Computed values

* C2H5 on Ir(111) in the presence of preadsorbed Cp (1.9 × 10¹⁴ cm⁻²), A = 1.61 nm²: rev-vdW-DF2 (remark: the layer has a lower arrangement that the search missed) d(C_ads–Ir_surf), shortest 2.13 Å, d_max(C-H) within the adsorbate 1.11 Å, d(C–C) in the adsorbate 1.52 Å
* additional CH3 adsorbed on Al/Ir-terminated IrAl(110) precovered with 7.8 CH3 per square nanometre, A = 1.02 nm²: rev-vdW-DF2 d(C_ads–Ir_surf), shortest 2.15 Å, d_max(C-H) within the adsorbate 1.10 Å